Computed values

Formula; Case; Theory; Remark; Result
the reaction acac* → CH3C(O)CHC(CH2)O* + H* on Rh(100); acac: acetylacetonate; harmonic transition-state theory on RPBE//rev-vdW-DF2; -; "200 °C forward rate constant, log10(k/s⁻¹) 6.2; 300 °C forward rate constant, log10(k/s⁻¹) 7.2; 400 °C forward rate constant, log10(k/s⁻¹) 7.9; log10(k_rev/s⁻¹) at 300 °C, per site at unit coverages 7.0"
reaction Pt(CH3)3(Cp)* + O* → Pt(cyclo[CCHCHCHCH])(CH3)3* + OH* on Pt(111); -; harmonic transition-state theory on optB88-vdW//rev-vdW-DF2; the same calculation in rev-vdW-DF2 missed its lab check on barriers; "log10 of the forward reaction rate per site in s⁻¹ at unit coverages and 200 °C 5.4; log10 of the forward reaction rate per site in s⁻¹ at unit coverages and 300 °C 6.8; log10 of the forward reaction rate per site in s⁻¹ at unit coverages and 400 °C 7.7"
reaction Cu(hfac)(vtms)* → Cu(CF3C(O)CC(CF3)O)(vtms)* + H* on Al/Cu-terminated θ-CuAl2(101); hfac: hexafluoroacetylacetonate, vtms: vinyltrimethylsilane, SiC5H12; harmonic transition-state theory on optB88-vdW//rev-vdW-DF2; "the same calculation in rev-vdW-DF2 missed its lab check on barriers; a much lower path may exist"; "200 °C forward rate constant, log10(k/s⁻¹) -4.7; 300 °C forward rate constant, log10(k/s⁻¹) -1.5; 400 °C forward rate constant, log10(k/s⁻¹) 0.7; log10 of the reaction probability per gas-surface collision at 300 °C 0.0"
CH3CH2I(ads) → CH2CH2I(ads) + H(ads) on Ru(0001) at a Cl precoverage of 5.9 nm⁻²; periodic surface cell of 1.02 square nanometres; harmonic transition-state theory on optB88-vdW//rev-vdW-DF2; "the same calculation in rev-vdW-DF2 missed its lab check on clean surfaces' barriers; the barrier may be too high, as the path starts above the reactants' lowest state"; "200 °C forward rate constant, log10(k/s⁻¹) 0.5; 300 °C forward rate constant, log10(k/s⁻¹) 2.5; 400 °C forward rate constant, log10(k/s⁻¹) 3.9; log10(k_rev/s⁻¹) at 300 °C, per site at unit coverages 8.2"
the reaction MoHCp(CO)3* → MoH(CO)3* + (Cp)* on Mo(110) precovered with 9.1 NH per nm²; 1.75 nm² cell; harmonic transition-state theory on rev-vdW-DF2; "this method missed its lab check on clean surfaces' barriers; an adsorbed state may be short-lived; it may split as it lands; the layer has a lower arrangement that the search missed; the barrier may be far too high, as the path may not begin at the reactant's lowest pose; only an estimate, as no saddle converged; may be too fast, as any rise to the separated fragments isn't counted"; "200 °C forward rate constant, log10(k/s⁻¹) -17.6; 300 °C forward rate constant, log10(k/s⁻¹) -11.9; 400 °C forward rate constant, log10(k/s⁻¹) -7.9"
RuH2(PF3)4* → RuH2(PF3)3* + PF3* on Al/Ru-terminated RuAl(110); -; harmonic transition-state theory on r2SCAN+rVV10//rev-vdW-DF2; "the same calculation in rev-vdW-DF2 missed its lab check on barriers; a pose with a barely broken bond is lower; only an estimate, as no saddle converged; the slab's lower magnetic state isn't used"; "200 °C forward rate constant, log10(k/s⁻¹) 9.5; 300 °C forward rate constant, log10(k/s⁻¹) 10.0; 400 °C forward rate constant, log10(k/s⁻¹) 10.4"
Al(CH3)ClI* → Al(CH3)Cl* + I* on Al/Cu-terminated η2-CuAl(001) (axes b < c < a); -; harmonic transition-state theory on RPBE//rev-vdW-DF2; -; "200 °C forward rate constant, log10(k/s⁻¹) 7.2; 300 °C forward rate constant, log10(k/s⁻¹) 8.2; 400 °C forward rate constant, log10(k/s⁻¹) 8.9; log10(k_rev/s⁻¹) at 300 °C, per site at unit coverages 8.4; log10 of the reaction probability per gas-surface collision at 300 °C 0.0"
reaction AlH2(CH3O)* → AlH2* + CH3O* on Al-terminated D0₂₃-ZrAl3(110); -; harmonic transition-state theory on RPBE//rev-vdW-DF2; -; "200 °C forward rate constant, log10(k/s⁻¹) 5.1; 300 °C forward rate constant, log10(k/s⁻¹) 6.4; 400 °C forward rate constant, log10(k/s⁻¹) 7.4; log10(k_rev/s⁻¹) at 300 °C, per site at unit coverages 8.3; log10 of the reaction probability per gas-surface collision at 300 °C 0.0"
the reaction cyclo[CCHCHCHCH]* → CHCHCHCHC* on Si/Ti-terminated C54-TiSi2(131) (axes a < b < c); -; harmonic transition-state theory on optB88-vdW//rev-vdW-DF2; the same calculation in rev-vdW-DF2 missed its lab check on barriers; "200 °C forward rate constant, log10(k/s⁻¹) -3.6; 300 °C forward rate constant, log10(k/s⁻¹) -0.6; 400 °C forward rate constant, log10(k/s⁻¹) 1.6; log10 kb(300 °C) in s⁻¹, backward reaction 3.1"
SiH3SiHSiH3(ads) → SiH3SiH(ads) + SiH3(ads) on HfSi(210) (Si termination, cell axes b < c < a); -; harmonic transition-state theory on rev-vdW-DF2; this method missed its lab check on barriers; "200 °C forward rate constant, log10(k/s⁻¹) 7.9; 300 °C forward rate constant, log10(k/s⁻¹) 8.7; 400 °C forward rate constant, log10(k/s⁻¹) 9.3"
the reaction Co(acac)3* → Co(CH3C(O)CHC(CH2)O)(acac)2* + H* on Co/Si-terminated CoSi(100) precovered with 14.1 Si per nm²; 1.56 nm² cell, acac: acetylacetonate; harmonic transition-state theory on r2SCAN+rVV10//rev-vdW-DF2; "the same calculation in rev-vdW-DF2 missed its lab check on clean surfaces' barriers; the surface itself rearranges; the energy of spin polarization is rev-vdW-DF2's; the slab's lower magnetic state isn't used; may be too fast, as any rise to the separated fragments isn't counted"; "200 °C forward rate constant, log10(k/s⁻¹) 3.7; 300 °C forward rate constant, log10(k/s⁻¹) 5.5; 400 °C forward rate constant, log10(k/s⁻¹) 6.8; log10 of the reaction probability per gas-surface collision at 300 °C -8.3"
CH3CH2I(ads) → CH2CH2I(ads) + H(ads) on Ir(111) at an I precoverage of 4.8 nm⁻²; periodic surface cell of 1.03 square nanometres; harmonic transition-state theory on r2SCAN+rVV10//rev-vdW-DF2; "the same calculation in rev-vdW-DF2 missed its lab check on clean surfaces' barriers; the layer rearranges into a higher form than its reference, and a lower one may exist"; "200 °C forward rate constant, log10(k/s⁻¹) 3.5; 300 °C forward rate constant, log10(k/s⁻¹) 5.0; 400 °C forward rate constant, log10(k/s⁻¹) 6.0; log10(k_rev/s⁻¹) at 300 °C, per site at unit coverages 4.7; common logarithm of the reaction probability per surface collision from the gas phase at 300 °C, layer blocking not included -5.5"